Calculated properties

r2SCAN+rVV10 predicts that the band of the twist of NH2 bonded to Hf and Si (the higher in wavenumber of 2 such; one mode per cell) at the reacting site after the step N-H* + HfCl4 → N-HfCl3* + HCl on α-cristobalite SiO2(101) with 4.9 NH2 per nm² (1.6 nm² cell) (remark: not checked against measurements; one of several forms of this termination; the product may have lower forms) has a surface-normal component of the infrared intensity per cell of 7.6 km/mol.